Computed values

Within PET-OMat-S (machine-learned potential), intermetallic WRuCoIr in Pmmm is found to have a GH of 169.1 GPa, a modulus of elasticity (Hill average) of 425.5 GPa, an isotropic Poisson ratio (VRH) of 0.258, a vL (polycrystal) of 5.638 km s⁻¹, a S-wave velocity of the polycrystalline material of 3.220 km s⁻¹ and a Debye temperature derived from elastic moduli of 445.8 K. Within PBEsol, lithium gallium selenide in P-4m2 is found to have a GH of 16.71 GPa, a modulus of elasticity (Hill average) of 44.19 GPa, a single-crystal elastic constant C11 of 90.02 GPa, a single-crystal elastic constant C12 of 13.20 GPa and a single-crystal elastic constant C13 of 28.64 GPa.